Computed values

With B3LYP-D4/C-PCM with no outer waters, we obtain for [CrO3F]⁻ in aqueous solution (singlet, tetrahedral structure) an interatomic distance between bonded chromium and fluorine atoms of 1.778 Å and a Cr–O(oxo) bond distance of 1.597 Å.